DFT-PBE predicts that tetragonal PrPt2O4 in No. 88 (remark: 4f moments left out) has a magnetization M of 0.00 Bohr magnetons per atom.
DFT-PBE gives trigonal Y2CF2 in No. 164 a cell volume per atom of 15.0 Å³/atom.